Computed values

crystal  system  method  d$_{min}$(Re–Se), q = +3 [angstrom]  off-center displacement of Re (charge state +3) [angstrom]  d$_{min}$(Re–Se), q = +1 [angstrom]  off-center displacement of Re (charge state +1) [angstrom]  d$_{min}$(Re–Se), q = 0 [angstrom]  off-center displacement of Re (charge state 0) [angstrom]
wurtzite cadmium selenide  Re$_{Cd}$  r2SCAN+rVV10  2.37  0.02  2.42  0.04  2.56  0.03